{"formula": "ferroelectric orthorhombic HfO2", "case": "substitutional lanthanum on the hafnium site", "xc": "DD-RSH-CAM", "La off-site displacement, q = +1 [angstrom]": 0.18}